Computed values

compound; space group; method; polar optical phonon (POP) fraction of intrinsic hole scattering at 300 K [%]; AMSET peak σS² along the most favorable axis divided by σS² along the least favorable axis at equal p-type doping and 300 K; p-type PF_max (AMSET, best axis, 300 K) [μW/(cm K²)]; AMSET electrical conductivity at 300 K for a hole concentration of 10¹⁹ cm⁻³ [S/cm]; μp from AMSET at 300 K and 10¹⁹ holes/cm³ [cm² V⁻¹ s⁻¹]
ordered ZnSe0.5S0.5; P-4m2, no. 115; AMSET (r²SCAN's bands fitted to HSE06's, with spin-orbit coupling); 96; 1.0; 17.1; 59; 37
AgCdCuSe4Si; I-4, no. 82; AMSET without the carriers' screening of phonons (r²SCAN's bands fitted to HSE06's, with spin-orbit coupling); 97; 1.3; 9.3; 43; 27